Simulation summary

r2SCAN+rVV10 gives Rb8PaO6 in R-3 a number of electrons outside the atoms per formula unit of 0.11.

r²SCAN predicts that Pb5Zr4TiO15 in Cm has a bulk modulus divided by modulus of rigidity of 2.35, a longitudinal sound velocity of 5.01 km s⁻¹, a sound velocity vT (shear mode) of 2.61 km s⁻¹, an average speed of sound of 2.92 km s⁻¹, a θD of 358 K and a minimum phonon thermal conductivity of 0.96 W/(m·K).